Simulation summary

| Compound | Space group | Case | Functional | Average surface formation energy [J/m²] | Position of filled surface states above the valence band edge [eV] | Lowest empty surface level below the bottom of the conduction band [eV] | Mean tensile surface stress τ (in-plane average) [N/m] |
|---|---|---|---|---|---|---|---|
| Y3AlO6 (10-11) | R-3 | terminated by a half-occupied layer of Y over O | r2SCAN | 1.38 | 0.71 | 1.33 | 1.5 |